Computed values

YAu4In [Cmmm] by DFT (r2SCAN) -> volume 19.8 Å^3/atom
C16H15ClN2O [P-1] by r2SCAN+rVV10 -> energy separation between the two highest valence bands 0.26 eV
KV2SbO8 [Pnma], 121Sb Mössbauer spectrum by DFT (r2SCAN) -> isomer shift (IS) at the Sb site relative to InSb 9.00 mm/s, Mössbauer quadrupole coupling of antimony -0.39 mm/s, Sb-site V_zz 0.89 ×10²¹ V/m², η of the EFG at Sb 0.08
CaRhSn2 [Cmcm, No. 63] by DFT (r2SCAN) -> bulk resistivity times mean free path along the axis where the product is largest 24.6 ×10⁻¹⁶ Ω m²
La8Co4In [C2/m, No. 12] by DFT (r2SCAN) -> K_0 39 GPa
RbBiHgI6 [P312, No. 149] by r2SCAN+rVV10 -> volume 45.6 Å^3/atom
Yb2(C3H2O6)3·6H2O [R32, No. 155] by r2SCAN+rVV10 -> B/G 2.19, longitudinal speed of sound 5.07 km/s, transverse sound velocity 2.70 km/s, mean sound speed 3.02 km/s, Debye temperature 418 K, κ_L,min 1.3 W/m·K
CaNiBN [P4/nmm, No. 129] by DFT (r2SCAN) -> color coordinate L* 73, colour parameter a* -1, b* value 9, chroma in the CIE L*a*b* colour space 9
Zr2Pt9Ag [P4/mmm, No. 123] by DFT (r2SCAN) -> volume 16.1 Å^3/atom
Cu3Te2S [Cmcm, No. 63] by DFT (r2SCAN) -> 450 nm reflectance 24 %, 550 nm reflectance 30 %, 633 nm reflectance 36 %, 650 nm reflectance 36 %
Ba6PtAg3 [P21/c, No. 14] by DFT (r2SCAN) -> Ba 5d contribution to N(E_F) in states per eV per Ba atom 0.72, Pt 5d contribution to N(E_F) in states per eV per Pt atom 0.065, Ag 4d contribution to N(E_F) in states per eV per Ag atom 0.017
Cs2TlUCl6 [Pmmn, No. 59] by r2SCAN+U -> magnetic moment per atom 0.30 μB per atom
Y2Rh3Ir [R-3m] by DFT (r2SCAN) -> N(E_F) 0.47 per eV per atom
Cu10Mn2Fe3Sn5S20 [I222] by DFT (r2SCAN) -> Mn-site V_zz 0.90 ×10²¹ V/m², η of the EFG at Mn 0.22, absolute value of the nuclear quadrupole coupling constant of manganese 7.22 MHz, frequency of the uppermost Mn NQR line 2.14 MHz
La2FeIr4P3 [P-4m2, No. 115] by DFT (r2SCAN) (remark: metallic, and in good metals electrons carry most of the heat) -> B/G 2.03, longitudinal speed of sound 5.14 km/s, transverse sound velocity 2.80 km/s, mean sound speed 3.12 km/s, Debye temperature 361 K, κ_L,min 0.90 W/m·K
CsP15 [P-1] by r2SCAN+rVV10 -> hole effective mass at 7° from [1−10] 1.9 m_e, hole effective mass along [111] 3.6 m_e, hole effective mass at 12° from [11−1] 14 m_e